DFT results

Task: estimate the PBEsol result for Hf substituting for Ti in ilmenite NiTiO3 (R-3) (1 in 8) (remark: not the ground state).
Answer: substitution energy -0.47 eV

Task: estimate the PBEsol result for Ca substituting for Y (next to 1 Sc, 8 Y and 4 Zn) in Y2ScZn (P4mm) (1 in 16).
Answer: substitution energy 0.30 eV

Task: estimate the r2SCAN+rVV10 result for W substituting for Sc (next to 2 As and 3 S) in Sc8As4S3 (C2/m) (1 in 16).
Answer: substitution energy 4.94 eV

Q: What does PBEsol give for gallium substituting for aluminum in full-Heusler Co2FeAl (1/8 substitution)?
A: The substitution energy is 0.43 eV.

Task: estimate the r2SCAN+SOC result for scandium substituting for zirconium (15-fold site) in Zr3AlN (No. 63) (1/18 substitution).
Answer: substitution energy 0.11 eV

Task: estimate the r2SCAN+rVV10 result for phosphorus substituting for sulfur (site 1 of 3) in Pb5SnS3Se3 (No. 25) (1/12 substitution) (remark: doubtful).
Answer: substitution energy 1.56 eV

Task: estimate the r2SCAN result for tin substituting for gallium (site 1 of 3) in Ga3Al3AsSb5 (No. 6) (1/6 substitution) (remark: doubtful).
Answer: substitution energy 1.11 eV

Task: estimate the MS0 result for S substituting for Se (site 2 of 3) in Ta2PdSe6 (C2/m) (1 in 18) (remark: doubtful: it includes the strain energy of another functional's geometry).
Answer: substitution energy -0.28 eV

Q: What does PBEsol give for Se substituting for S in Ti7As2S2 (Imm2) (1 in 6)?
A: The substitution energy is 0.96 eV.

Q: What does r2SCAN+D3(BJ) give for sulfur substituting for oxygen (6-fold site) in tetragonal strontium titanate (No. 140) (1/24 substitution)?
A: The substitution energy is 4.41 eV.

Q: What does PBEsol give for Ge substituting for Sn (site 1 of 3) in Ba2CuZn3Sn4 (C222) (1 in 12)?
A: The substitution energy is 0.22 eV.

Q: What does LDA give for indium substituting for palladium in L12 FePd3 (1/24 substitution) (remark: doubtful: it includes the strain energy of another functional's geometry)?
A: The substitution energy is -0.70 eV.